compound & space group & system & method & electron affinity (EA) [eV] \\
\hline
monoclinic KO3Cl & P21/m & (010) surface, 8.4 Å film & DFT-PBEsol & 1.57 \\
silicon(IV) oxide (SiO$_2$) & - & film, in (0001) orientation,, about 9 Å thick, with S for the outermost O & DFT-PBEsol & 4.25 \\